DFT results

Calculations on orthorhombic Ti2MoGe6 (C222) with DFT-PBEsol yield an enthalpy of formation of -0.44 eV/atom.

Calculations on tetragonal Au3Cu2 (I4/mmm) with DFT-PBEsol yield an atomic volume of 14.8 Å³/atom.

With r2SCAN+SOC, we obtain for a neutral Rh-site vacancy in rhombohedral Mg4Rh2AuCu (R-3m) (supercell size: 32 atoms, reference: pure elements) (remark: doubtful: it includes the strain energy of another functional's geometry) a formation enthalpy of 0.86 eV.

With DFT-HSE06, we obtain for the tetragonal SrPt4Ga2(001) surface (P42/mnm) (slab thickness = 4.0 Å) a computed band gap Eg of 0.00 eV.